Computed values

decomposition of surface-bound CH3CH2I to surface-bound CH2CH2I and H on Mo(110) with 2.9 coadsorbed (CH3)3CN per nm², 1.75 nm² surface supercell; optB88-vdW//rev-vdW-DF2 (remark: not checked against measurements; an adsorbed state may be short-lived); reaction energy (each species adsorbed separately): -0.16 eV
amorphous Ta2O5 with 4.7 OH per nm², reaction O-H* + O-AlCl2* → (O)2AlCl* + HCl (later ligand exchange; following O-H* + AlCl3 → O-AlCl2* + HCl; the grafted Al is bonded to one O and two OH of the surface), 1.27 nm² cell; r²SCAN+rVV10 (remark: not checked against measurements; one patch of a glass that a learned potential made); reaction energy (to the separated products): 1.45 eV; reaction energy (to the adsorbed products, before desorption): 1.11 eV; desorption energy of the gaseous product: 0.35 eV
fluorinated bixbyite In2O3(111), with 10.1 F per nm², etch step *InF3 + *O + HF(g) + H2O(g) → *InF3-F + *O-H + H2O(g) (HF splitting its H-F bond over InF3 and O, with H2O as the proton's relay), at a site with one In that starts bonded to O at 2.09, O at 2.17, O at 2.29, F at 2.11, F at 2.16 and F at 2.24 Å, 1.78 nm² cell; rev-vdW-DF2//r²SCAN+rVV10 (remark: not checked against measurements; a surface atom is also pulled from its site; the surface has many forms, and lower ones may exist); reaction energy (from the separated reactants to the separated products): -0.14 eV; reaction energy (from the separated reactants to the adsorbed products, before desorption): -1.05 eV; desorption energy of the gaseous product: 0.90 eV
surface reaction Pt(CH2CHCH2)(ads) + O(ads) → Pt(ads) + CH2CH(CH2)O(ads) on Pt(111); optB88-vdW//rev-vdW-DF2 (remark: this method puts whole depositions too far uphill); reaction energy (each species adsorbed separately): 0.62 eV
Ge(111) with every top Ge atom bearing a single F, etch step (*Ge)GeF3 + F(g) → *Ge• + GeF4(g) (F• breaking the last Ge-Ge back bond; once the site has reacted with 2 F2), surface unit cell of 1.25 nm²; RPBE//r²SCAN+rVV10 (remark: not checked against measurements; an adsorbed atom starts beneath the surface); reaction energy (from the separated reactants to the separated products): -4.09 eV
the reaction N2O* → NO* + N* on Ru(0001) precovered with 1.9 (MeCp) per nm², 1.59 nm² cell; rev-vdW-DF2 (remark: not checked against measurements); reaction energy (each species adsorbed separately): -2.18 eV
bromine transfer from adsorbed SiBrCl3 to the Si-terminated HfSi(210) surface (b < c < a setting) to form adsorbed SiCl3; rev-vdW-DF2 (remark: not checked against measurements); reaction energy (each species adsorbed separately): -2.24 eV
pristine amorphous Al2O3, etch step *AlBr + HBr(g) → *AlBr-Br + H (on 1 Br) (HBr splitting its H-Br bond; once the site has reacted with 1 HBr), site Al initially bonded to O (1.71 Å), O (1.79 Å), O (1.82 Å) and Br (2.27 Å), 1.11 nm² cell; r²SCAN+rVV10 (remark: not checked against measurements; one patch of a glass that a learned potential made; other bonds change too; the product isn't quite the equation's); reaction energy (from the separated reactants to the product): -0.43 eV
decomposition of surface-bound CCCH2O to surface-bound CH2CC and oxygen adatom on Ir(100); RPBE//rev-vdW-DF2 (remark: not checked against measurements); reaction energy (each species adsorbed separately): -0.59 eV
Al(CH3)* + H* → Al* + CH4* on Al/Ru-terminated RuAl(110); rev-vdW-DF2 (remark: this method puts whole depositions too far uphill); reaction energy (each species adsorbed separately): 0.52 eV
Si(111) with every top Si atom bearing a single Cl, etch step (*Si)3SiCl + F(g) → Si-F-Si, with the radical bridging the two atoms whose bond has parted (F• breaking the Si-Si back bond), surface unit cell of 1.15 nm²; HSE06-D3(BJ)//r²SCAN+rVV10 (remark: not checked against measurements; its electronic state is in doubt); reaction energy (from the separated reactants to the product): -2.12 eV
reaction Ta((CH3)3CN)(N(CH3)2)3(NH2)* → Ta((CH3)3CN)(N(CH3)2)3* + NH2* on N-terminated ε-TaN(10-11); optB88-vdW//rev-vdW-DF2 (remark: this method puts whole depositions too far uphill); reaction energy (each species adsorbed separately): -1.22 eV
reaction SiH2Cl2* → SiH2Cl* + Cl* on Ni-terminated δ-Ni2Si(100) (axes b < a < c) precovered with 13.4 Si per nm², 1.05 nm² surface supercell; r²SCAN+rVV10//rev-vdW-DF2 (remark: not checked against measurements; the surface itself rearranges); reaction energy (each species adsorbed separately): -1.86 eV
(0001)-oriented InN with a surface that is 2×2 reconstructed with N adatoms and otherwise covered by adsorbed hydrogen, reaction SiH3* + H* → SiH4(g) (recombinative desorption) at an adatom and the nearest rest atom (N-SiH3 and In-H), surface cell area 1.30 nm²; r²SCAN+rVV10 (remark: not checked against measurements; the reference surface relaxed to a lower form); reaction energy (to the adsorbed products, before desorption): 2.80 eV
porous methylated silica glass (SiCOH) containing two CH3 groups per three Si (modeled by Si27C18O45H54), reaction Si-O + CH3OH → Si-OCH3 + H-O of one molecule with one Si-O bond, single typical site: bond length 1.61 Å, Si under attack with 4 O neighbors, departing O with 2 Si neighbors and a bond angle of 143°; rev-vdW-DF2 on r²SCAN+rVV10 geometries (remark: the same calculation in r2SCAN+rVV10 missed its lab check on reaction energies; the glass is a bond-switching model); reaction energy (from the free gas and the empty glass, negative if favourable): 0.14 eV
the reaction HCHO* → HCO* + H* on Rh(100); r²SCAN+rVV10//rev-vdW-DF2 (remark: not checked against measurements); reaction energy (each species adsorbed separately): -0.64 eV
the reaction Al(acac)I* → AlI* + acac* on Al/Cu-terminated η2-CuAl(001) (axes b < c < a), acac: acetylacetonate; RPBE//rev-vdW-DF2 (remark: this method puts whole depositions too far uphill); reaction energy (each species adsorbed separately): 0.63 eV
the reaction Ti(CH3NCH2)(N(CH3)2)2(Cp)* → Ti(N(CH3)2)2(Cp)* + CH3NCH2* on Si/Ti-terminated C54-TiSi2(131) (axes a < b < c); rev-vdW-DF2 (remark: this method puts whole depositions too far uphill; a bond is so stretched that an adsorbate may be little more than its pieces); reaction energy (each species adsorbed separately): -1.74 eV
OH-covered a-SiO2 with 4.1 OH nm⁻², reaction O-H* + O-SnCl3* → (O)2SnCl2* + HCl (later ligand exchange; following O-H* + SnCl4 → O-SnCl3* + HCl; the grafted Sn is bonded to one O and one OH of the surface), surface cell area 1.45 nm²; rev-vdW-DF2//r²SCAN+rVV10 (remark: not checked against measurements; one patch of a glass that a learned potential made); reaction energy (to the separated products): 0.82 eV; reaction energy (to the adsorbed products, before desorption): 0.45 eV; desorption energy of the gaseous product: 0.37 eV
amorphous-phase ZrSiO4, reaction Si-O + H2 → Si-H + H-O of one molecule with one Si-O bond, single typical site: bond length 1.64 Å, Si under attack with 4 O neighbors, departing O with 2 Si neighbors and a bond angle of 120°; r²SCAN on r²SCAN+rVV10 geometries (remark: the same calculation in r2SCAN+rVV10 missed its lab check on reaction energies; a learned potential made the glass; other bonds change too; the search is unsure in glasses with a metal); reaction energy (from the free gas and the empty glass, negative if favourable): 1.82 eV
reaction Zr(C2H5)Cp2Cl* → ZrCp2Cl* + C2H5* on Al-terminated D023-ZrAl3(110); r²SCAN+rVV10//rev-vdW-DF2 (remark: this method puts whole depositions too far uphill); reaction energy (each species adsorbed separately): -0.61 eV
the reaction CH3NC(CH3)N* → CH3NC(CH2)N* + H* on Al-terminated NiAl(100); rev-vdW-DF2 (remark: not checked against measurements); reaction energy (each species adsorbed separately): -0.55 eV
amorphous-phase La2O3, reaction La-O + H2 → La-H + H-O of one molecule with one La-O bond, attack at the La of one LaO5 unit, on a typical 2.31 Å bond whose leaving O is shared by 4 La at 98°, 103° and 124° to it; r²SCAN on r²SCAN+rVV10 geometries (remark: the same calculation in r2SCAN+rVV10 missed its lab check on reaction energies; a learned potential made the glass; other bonds change too; the search is unsure in glasses with a metal; the attacked bond doesn't fully break); reaction energy (from the free gas and the empty glass, negative if favourable): 0.51 eV
amorphous-phase La2Si2O7, reaction Si-O + H2 → Si-H + H-O of one molecule with one Si-O bond, scission of one typical 1.61 Å bond, first shell of attacked Si: 4 O, of departing O: 1 Si + 2 La, O-centered angles involving this bond 95° and 139°; rev-vdW-DF2 on r²SCAN+rVV10 geometries (remark: the same calculation in r2SCAN+rVV10 missed its lab check on reaction energies; a learned potential made the glass; other bonds change too; the search is unsure in glasses with a metal; the attacked bond doesn't fully break); reaction energy (from the free gas and the empty glass, negative if favourable): 1.48 eV
(110) face of GaP, otherwise bare, reaction H2(g) + Cl* → H* + HCl(g) (exchange with a surface group; the molecule's H atom bonds to the surface group's Cl atom, and the rest of the molecule stays on the surface) at a surface Ga atom, an adjacent P capped with H, A_cell = 1.25 nm²; HSE06-D3(BJ)//r²SCAN+rVV10 (remark: not checked against measurements); reaction energy (from the separated reactants to the separated products): 1.08 eV; reaction energy (from the separated reactants to the adsorbed products, before desorption): 0.52 eV; desorption energy of the gaseous product: 0.55 eV
reaction AlH(CH3)2* → AlH(CH3)* + CH3* on Al/Sc-terminated Al3Sc(111) precovered with 2.5 acac per nm², 2.03 nm² cell, acac: acetylacetonate; rev-vdW-DF2 (remark: this method puts whole depositions too far uphill); reaction energy (each species adsorbed separately): -0.50 eV
reaction CoH(tmeda)Cl* → Co(tmeda)Cl* + H* on Co(0001), tmeda: tetramethylethylenediamine; r²SCAN+rVV10//rev-vdW-DF2 (remark: this method puts whole depositions too far uphill; a pose with a barely broken bond is lower); reaction energy (each species adsorbed separately): 0.11 eV
chlorinated monoclinic HfO2(-111) surface at a Cl coverage of 9.2 nm⁻², ligand transfer Cl* + HCOOH → HCOO* + HCl, which hands HCOO to a top Hf atom (originally bonded to 4 O and 3 Cl), surface unit cell of 1.31 nm²; HSE06-D3(BJ)//r²SCAN+rVV10 (remark: not checked against measurements; a far lower form of the product probably exists; includes the strain of a crowded layer); reaction energy (from the separated reactants to the adsorbed products, before desorption): 0.51 eV
otherwise clean Si0.5Ge0.5(001)-2×1, strained to the lattice of Si (−2.0%), reaction SH* → S* + H* (decomposition of an adsorbed fragment; the group's H moves to a surface Si atom that is two bonds from its site) at the two atoms of one dimer (Si-SH and Si-H), 2.36 nm² cell; HSE06-D3(BJ)//r²SCAN+rVV10 (remark: not checked against measurements; one random arrangement of the alloy; the reference surface relaxed to a lower form); reaction energy: 0.35 eV; reaction energy (to the product, at the best site found): -0.26 eV
reaction NiCp2* + H* → Ni(Cp)* + CpH* on Ni/Si-terminated NiSi(010) (axes b < a < c); optB88-vdW//rev-vdW-DF2 (remark: this method puts whole depositions too far uphill); reaction energy (each species adsorbed separately): -2.47 eV
reaction Cu(hfac)(cod)* → Cu(cyclo[CH2CH2CHCHCH2CHCHCH])(hfac)* + H* on Al/Cu-terminated θ-CuAl2(101), cod: 1,5-cyclooctadiene, hfac: hexafluoroacetylacetonate; rev-vdW-DF2 (remark: this method puts whole depositions too far uphill; a bond is so stretched that an adsorbate may be little more than its pieces); reaction energy (each species adsorbed separately): 0.11 eV
OH/NH-terminated β-Si3N4(0001) (6.0 OH/nm², 6.0 NH/nm²), etch step (*N)2SiF2 + HCl(g) → (*N)SiClF2 + *NH (HCl breaking the Si-N back bond; once the site has reacted with 1 HF; the site also has a dative bond to *NH2), 1.50 nm² supercell; r²SCAN+rVV10 (remark: not checked against measurements; other bonds change too; the surface is metastable, as it has a lower form); reaction energy (from the separated reactants to the product, at the best site found): -1.25 eV